Simulation summary

When a sheet of As2Bi2Se3Te3 is calculated with DFT-PBE, the calculated E_gap is 0.97 eV. We ran MS2 on cubic Ag3Al [Pm-3m] (remark: doubtful: it includes the strain energy of another functional's geometry) and found that its enthalpy of mixing ΔH_mix with respect to pure Fm-3m silver and Fm-3m aluminum is -87.21 meV per atom.